Computed values

| formula | system | theory | remark | harmonic O-H stretch wavenumber [cm-1] | O-H bond length [Å] | Bader charge of H [e] |
|---|---|---|---|---|---|---|
| interstitial H in amorphous In-Sb oxide (In:Sb = 5:1) | charge +1, as a hydroxyl whose O is bonded to Sb at 2.03 Å, In at 2.35 Å, with the next O 1.8 Å from H | r2SCAN meta-GGA | a learned potential made the glass; this method's wavenumbers just missed their lab check | 3296 | 0.988 | 0.62 |
| interstitial H in amorphous In2O3 (in cells of 150 atoms) | charge +1, hydroxyl O bonded to In at 2.14, 2.17 and 2.45 Å, next O at 1.67 Å from H | r2SCAN meta-GGA | a learned potential made the glass; this method's wavenumbers just missed their lab check | 3159 | 0.991 | 0.61 |